LaCuAs (space group P63/mmc), fixed LaAgAs cell
functional: optPBE-vdW
density of states within about 0.2 eV of the Fermi level: 0.993 states/eV per atom

Mg2ZnCdSe4 (space group Cm), under biaxial strain of +2% in the (010) plane
functional: r2SCAN meta-GGA
lowest optical phonon at the zone centre (negative if imaginary): 46.60 cm⁻¹
mean electronic relative permittivity: 5.222
long-wavelength refractive index (mean over directions): 2.285